NbVCr (space group Imma) / r2SCAN / shortest Cr–Cr bond length: 2.46 angstrom / shortest V–Cr bond length: 2.48 angstrom / shortest Nb–Cr bond length: 2.89 angstrom
ScZnAl (space group Immm) / r2SCAN / shortest Zn–Zn bond length: 2.49 angstrom / shortest Zn–Al bond length: 2.52 angstrom / shortest Sc–Zn bond length: 2.97 angstrom
FeTaSe4 (space group Pmn21) / r²SCAN+rVV10 / shortest Fe–Se bond length: 2.42 angstrom / shortest Ta–Se bond length: 2.46 angstrom
NpTaO5 (space group C2/c) / r2SCAN / shortest Np–O bond length: 1.95 angstrom / shortest Ta–O bond length: 1.95 angstrom
half-Heusler LuPtSb (space group F-43m) / r2SCAN / shortest Lu–Pt bond length: 2.81 angstrom / shortest Pt–Sb bond length: 2.81 angstrom
NH4SmHP3O10 (space group P-1) / r²SCAN+rVV10 / shortest H–O bond length: 1.01 angstrom / shortest N–H bond length: 1.02 angstrom / shortest P–O bond length: 1.49 angstrom / shortest Sm–O bond length: 2.35 angstrom
V4O3F9 (space group C2) / r²SCAN+U / shortest V–O bond length: 1.64 angstrom / shortest V–F bond length: 1.92 angstrom
La5Ga2Si (space group I4/mcm) / r2SCAN / shortest Ga–Ga bond length: 2.76 angstrom / shortest La–Ga bond length: 3.19 angstrom / shortest La–Si bond length: 3.35 angstrom
YSc2Cu2Ga2 (space group R-3m) / r2SCAN / shortest Cu–Ga bond length: 2.47 angstrom / shortest Sc–Ga bond length: 2.77 angstrom / shortest Y–Cu bond length: 3.16 angstrom
Cr4GeSiC2 (space group P-6m2) / r2SCAN / shortest Cr–C bond length: 2.00 angstrom / shortest Cr–Si bond length: 2.53 angstrom / shortest Cr–Ge bond length: 2.62 angstrom
Pt2ZnAl (space group I4/mmm) / r2SCAN / shortest Pt–Al bond length: 2.67 angstrom / shortest Pt–Zn bond length: 2.67 angstrom
Sc4SiSe2 (space group Cmcm) / r2SCAN / shortest Sc–Se bond length: 2.60 angstrom / shortest Sc–Si bond length: 2.68 angstrom
Mg2ZnBi2 (space group P3m1) / r²SCAN+rVV10 / shortest Zn–Bi bond length: 2.85 angstrom / shortest Mg–Bi bond length: 2.87 angstrom
USbS4 (space group C2/m) / r²SCAN+rVV10 / shortest U–S bond length: 2.58 angstrom / shortest Sb–S bond length: 2.73 angstrom
Rb2LaCeTe4 (space group P2/m) / r²SCAN+rVV10 / shortest Ce–Te bond length: 3.22 angstrom / shortest La–Te bond length: 3.24 angstrom / shortest Rb–Te bond length: 3.64 angstrom
Li4BaYb2As4 (space group Immm) / r2SCAN / shortest As–As bond length: 2.63 angstrom / shortest Li–As bond length: 2.65 angstrom / shortest Yb–As bond length: 3.04 angstrom / shortest Ba–As bond length: 3.24 angstrom